According to optB88-vdW//r²SCAN+rVV10, the reaction [C5H7O2]* + MoCp2H2 → H* + [C5H7O2]MoH(C5H5)2* (MoCp2H2 = bis(cyclopentadienyl)dihydridomolybdenum) at a full inhibitor layer of acetylacetone (enol) (bound by Hacac → C5H7O2* + ½ H2; 3.4 per nm²) on bare TiN(100) (1.78 nm² cell) (remark: not checked against measurements; a structure isn't fully relaxed; from a constrained structure, not a true saddle) has an ETS relative to the separated reactants of 5.39 eV and a ΔE‡ (from the adsorbed state) of 6.11 eV.